Computed values

Compound & Symmetry & Method & Heat of formation [eV per atom] & lab value \\
\hline
KBiTe$_2$ & #166 & hybrid DFT (HSE06) & -0.68 & - \\
MgSiO$_3$ & #62 & DFT-PBE & -2.58 & formation enthalpy = -1445.1 kJ/mol (perovskite (orthorhombic), 298 K) \\